Simulation summary

Compound; Space group; System; Theory; Result
SbSe; P-3m1; -; r2SCAN+rVV10; "calculated density 5.93 g/cc; energy above the convex hull of competing phases 20 meV/atom; energy of cohesion 2.95 eV atom⁻¹; density of states at the Fermi level 0.03 per eV per atom"
FeMn₂O₆W; R3; -; DFT-r2SCAN; cell volume per atom 11.0 Å³/atom
CaSb₄Te₇; P-3m1; -; vdW-DF3-opt2; heat of formation -0.36 eV atom⁻¹
C₂NbV₃(110); Imma; -; DFT-r2SCAN; γ_surf 2.66 J/m²
ordered In₁.₅Al₀.₅O₃; R-3; gap: HSE06, wavelength: 589, thickness: 500; r2SCAN+rVV10 with independent particles and HSE06's gap; "variation of the optical absorption onset with polarisation 0.11 eV; optical absorption coefficient α at 589 nm 0.00 per μm; photovoltaic efficiency limit for an absorber thickness of 500 nm 0.2 %; independent-particle electronic dielectric constant 3.71; Abbe number V_d 30.9"
CaO₆U₂; P-3m1; -; DFT-r2SCAN; heat of formation -3.56 eV atom⁻¹
BaCd₂Mg₂₈O₃₂Zn; I4/mmm; -; DFT-HSE06; cell volume per atom 10.0 Å³/atom
CsIn₃O₅; Pnma; -; DFT-r2SCAN; "calculated density 6.56 g/cc; energy above the convex hull of competing phases -23 meV/atom; energy of cohesion 4.25 eV atom⁻¹"
Al2GeS; I-42d; -; the study of doping limits (r2SCAN+rVV10, against HSE06's band edges); "E_C − E_F at the n-type doping limit 0.085 eV; lowest Fermi level attainable by p-type doping, referenced to the VBM 0.34 eV"
AlNi₆Te₂; I4mm; -; DFT-r2SCAN; magnetic moment per atom 0.00 Bohr magnetons per atom
Cu3AsTe4; I-42m; interstitial Cl; r2SCAN+rVV10; "change in cell volume induced by one extra chlorine atom 19.3 Å3; difference in total cell magnetic moment (with minus without one interstitial Cl atom) 0.00 Bohr magnetons"
LaMg3Al8; P3m1; -; DFT-r2SCAN; heat of formation -0.14 eV atom⁻¹
Ge₃Se₂Te(001); C2/m; -; r2SCAN+rVV10; γ_surf 0.14 J/m²
Se₂Sn₃Te; P-3m1; -; vdW-DF3-opt2; heat of formation -0.40 eV atom⁻¹
CHf₂; R-3m; -; DFT-r2SCAN; "shear modulus 57 GPa; Young's modulus (Y) 150 GPa"
Ba4Pd3; I-43d; (100) surface; DFT-r2SCAN; E_vac − E_F 1.98 eV